Simulation summary

NpMgTl₂S₄ (P2/m) by r²SCAN+rVV10 => total magnetic moment per atom 0.00 μB per atom
PdSrLiF₆ (C2) by r2SCAN => total magnetic moment per atom 0.11 μB per atom
CrBaTlCl₆ (P-31c) by r²SCAN+U+rVV10 => total magnetic moment per atom 0.33 μB per atom
Bi₄NiCe₂ (P-4m2) by r²SCAN+rVV10 => total magnetic moment per atom 0.00 μB per atom
NiCoLa (Imma) by r2SCAN => total magnetic moment per atom 0.00 μB per atom
Ag₃MnP₂O₈ (P-1) by r²SCAN+U => total magnetic moment per atom 0.00 μB per atom
KBaNpO4 (I4mm) by r2SCAN => total magnetic moment per atom 0.29 μB per atom
Ga₂AuRh₄Cr (P4/mmm) by r2SCAN => total magnetic moment per atom 0.00 μB per atom
Ca₆PN₂ (C2/m) by r2SCAN => total magnetic moment per atom 0.11 μB per atom
UPaCe₂N₄ (P2/m) by r2SCAN => total magnetic moment per atom 0.00 μB per atom
PaThRb₂Te₄ (P2/m) by r²SCAN+rVV10 => total magnetic moment per atom 0.00 μB per atom
Ga₅CoU (P4/mmm) by r2SCAN => total magnetic moment per atom 0.00 μB per atom